According to HSE06 with spin–orbit coupling, holes in BaGe2O5 (Cmce) has a S (900 K, doping 1e+18 cm⁻³) of 784 μV/K, a S (900 K, doping 1e+19 cm⁻³) of 586 μV/K, a S (900 K, doping 1e+20 cm⁻³) of 388 μV/K and a S (900 K, doping 1e+21 cm⁻³) of 198 μV/K.